Computed values

When In4GaAsSb4 [Imm2, no. 44] (biaxial ε_∥ = -1.2%, (001) plane) is calculated with DFT (LDA), the strain energy is 2.039 meV/atom and the average in-plane normal stress (+ tensile, − compressive) is -0.883 GPa.